Computed values

With PBEsol, we obtain for Mo randomly substituted for Rh in rhodium (Rh) in No. 225 (12.0 per 100 lattice sites) a shortest Mo–Mo distance of 2.64 Å, a d_min(Mo–Rh) of 2.58 Å and a shortest Rh–Rh distance of 2.61 Å.